Simulation summary

Sc(SH)S(011̄8) (R3m, no. 160) was studied in r2SCAN, where its surface energy per unit area equals 0.38 J/m^2.
Within r2SCAN+rVV10, CsGaSb₄Si₂Se₁₂ (Cc, no. 9) is found to have a calculated electronic band gap of 1.96 eV.
La₂GaIrO₆ (P2₁/c, no. 14) was studied in r2SCAN, where its volume equals 12.3 Å^3/atom.
Within r2SCAN, a neutral O vacancy in PbTa2O7 (C2/c) is found to have a change in net magnetic moment per vacancy of 0.00 Bohr magnetons.
HgSnAs₂ (P4̄m2, no. 115) (face: (0 0 1)) was studied in r2SCAN+rVV10, where its surface energy weighted by Wulff facet area fractions equals 0.45 J/m^2, its Wulff area ratio A_{hkl}/A_total for the dominant form equals 42 %, its Wulff shape flatness equals 1.59, its elongation of the equilibrium morphology equals 1, its sphericity (Wulff construction) equals 0.87 and its 5 nm particle formation energy equals 0.094 eV per atom.
BiNbO₅ (Cc, no. 9) was studied in r2SCAN, where its volume equals 12.8 Å^3/atom.
CsSr₆N₁₂ (I4/mmm, no. 139) was studied in r2SCAN+rVV10, where its magnetization M equals 0.00 μ_B/atom.
Within r2SCAN+rVV10, CuAl2VN4 (I-42m) is found to have a ΔEf of -1.06 eV per atom.
ordered W₀.₅Mo₀.₅O₃ (P1̄, no. 2) was studied in HSE06, where its calculated electronic band gap equals 3.03 eV.
Within BEEF-vdW, Sc₉Zr₄Re₂₃ (P31m, no. 157) (compare: elements) is found to have an E_f (BEEF-vdW) of -0.310 eV per atom and a BEEF-vdW ensemble standard deviation of the formation energy of 0.094 eV per atom.
Within r2SCAN, orthorhombic Ba₂SiO₄ is found to have a bulk elastic modulus of 80 GPa.
Li₃Ti₃Mo₄Si₄N₁₆ (P2/m, no. 10) was studied in r2SCAN, where its ΔEf equals -1.16 eV per atom.
Within r2SCAN, Cr₂VBO₆ (Pna2₁, no. 33) (element: B) is found to have an avg. screening shift (B 1s) of 2.14 eV.
SrTaOF5 (Pmmn) was studied in r2SCAN, where its ΔEf equals -3.75 eV per atom.
full-Heusler Fe₂TaAl (Fm3̄m, no. 225) was studied in RPA on RPBE's orbitals, for r2SCAN's lowest face, where its γ_RPA equals 3.07 J/m^2.
Sc3TiC2 (R-3m) was studied in r2SCAN, where its ρ equals 3.47 g cm⁻³, its ΔE vs. competing phases equals 48 meV atom⁻¹, its cohesive energy of the solid equals 5.92 eV per atom and its density of states at the Fermi energy equals 0.38 per eV per atom.